First-principles data

HSE gives a •N≡Ga3 dangling bond with an added F, near the interface of HfO2 on GaN(0001) (at a depth of 1.2 Å in GaN, measured from interface 2 between its N face (000-1) and HfO2) (remark: one site in one model; the site was built around H, so may be tight; a lower structure may be missing; the passivant also bonds to other atoms; not checked against measurements) a binding energy (positive if bound) relative to interstitial F 5.1 Å into the GaN (Fermi level at the VBM of GaN) of 3.41 eV.